## HfPd6Sn intermetallic in P4/mmm, tetragonal
PET-OMat-S (machine-learned potential) results
bulk elastic modulus: 157 GPa

## lanthanum yttrium indium selenide LaY2In3Se6 in C2/m, monoclinic, ordered, space group C2/m, 56% unlike pairs
PBEsol results
ΔE relative to the C2/m ordered structure (67% unlike pairs): 0.029 meV per atom